Calculated properties

ZrSn3Se3S5 in P1, triclinic / r2SCAN (remark: doubtful: it includes the strain energy of another functional's geometry) / mixing energy relative to ZrSn3Se8 and ZrSn3S8 in the P-3m1 structure 8.793 meV per atom